Computed values

When rhombohedral RbLi3TiS4 (R3m) is calculated with an optimally tuned hybrid (PBE-based), the optimally tuned short-range exact-exchange fraction is 34.5 % and the spread of the Wannier function used for tuning is 2.03 Å². We ran DFT-PBE on orthorhombic ZrSe2S (Pnma) (compare: elements) and found that its DFT-PBE atomic volume is 25.13 Å³/atom and its PBE formation energy is -1.143 eV/atom.